At the r2SCAN+rVV10//rev-vdW-DF2 level, CO adsorbed on Si-terminated PtSi(011) (axes b < a < c) precovered with 5.1 Cl per nm² (1.58 nm² cell) (remark: the same calculation in rev-vdW-DF2 missed its lab check on clean surfaces) shows an E_ads (negative if bound) of -0.57 eV and an adsorption energy relative to that on the clean surface (positive = destabilized) of 0.22 eV.